transition-state theory on optB88-vdW//r2SCAN+rVV10 run on α-cristobalite SiO2(101) surface with a single-silanol density of 4.9 nm⁻², reaction BuSH → SBu* + H* (by S-H scission, opening one of the surface's Si-O bonds; BuSH = butanethiol), in-plane cell area 1.63 nm², pressure of the gas 10 Pa (remark: r2SCAN+rVV10 missed its lab check on sticking probabilities; with estimated vibrations) finished: log10 of the first-order rate constant for reaction of the adsorbed species, in s⁻¹, at 250 °C = -5.3
transition-state theory on optB88-vdW//r2SCAN+rVV10 run on a-HfO2 (6.7 OH/nm²), reaction O-H* + Ru(tmm)(CO)3 → O-Ru(CO)3(tmm·H)* (Ru(tmm)(CO)3 = tricarbonyl(trimethylenemethane)ruthenium) at a full inhibitor layer of trimethoxy(propyl)silane (bound by Si(nPr)(OMe)3 + H* → SiC5H13O2* + CH4O; 2.5 per nm²), in-plane cell area 1.19 nm², pressure of the gas 10 Pa (remark: not checked against measurements; from a constrained structure, not a true saddle; one patch of a glass that a learned potential made; with estimated vibrations) finished: log10 of the first-order rate constant for reaction of the adsorbed species, in s⁻¹, at 250 °C = -22.3
transition-state theory on optB88-vdW//r2SCAN+rVV10 run on amorphous Si3N4 surface with 4.3 NH2 nm⁻² and 4.3 NH nm⁻², reaction [C5H7O2]* + Ti(NMe2)4 → NMe2* + [C5H7O2]Ti(NMe2)3 (Ti(NMe2)4 = tetrakis(dimethylamido)titanium) at a full inhibitor layer of acetylacetone (enol) (bound by Hacac + NH2* → C5H7O2* + NH3; 3.4 per nm²), less one molecule per cell,, in-plane cell area 1.16 nm², pressure of the gas 10 Pa (remark: not checked against measurements; from a constrained structure, not a true saddle; its edge-sharing tetrahedra may be unusually reactive; one patch of a glass that a learned potential made; the slab has a lower form; with estimated vibrations) finished: log10 of the first-order rate constant for reaction of the adsorbed species, in s⁻¹, at 250 °C = -23.7
transition-state theory on optB88-vdW//r2SCAN+rVV10 run on a-Al2O3 (7.2 OH/nm²), reaction MoF6 → MoF5* + F* at a full inhibitor layer of ethanol (bound by EtOH + OH* → C2H5O* + H2O; 5.4 per nm²), in-plane cell area 1.11 nm², pressure of the gas 10 Pa (remark: not checked against measurements; one patch of a glass that a learned potential made; the slab has a lower form; with estimated vibrations) finished: log10 of the first-order rate constant for reaction of the adsorbed species, in s⁻¹, at 400 °C = 6.3
transition-state theory on optB88-vdW//r2SCAN+rVV10 run on pristine Ru(0001), reaction [S]* + Ru(EtCp)2 → EtCp* + [S]Ru(EtCp) (Ru(EtCp)2 = bis(ethylcyclopentadienyl)ruthenium) at a full inhibitor layer of benzenethiol (bound by PhSH → C6H5* + S* + ½ H2; 1.9 per nm²), in-plane cell area 1.57 nm², pressure of the gas 10 Pa (remark: not checked against measurements; from a constrained structure, not a true saddle; with estimated vibrations) finished: log10 of the first-order rate constant for reaction of the adsorbed species, in s⁻¹, at 250 °C = -8.3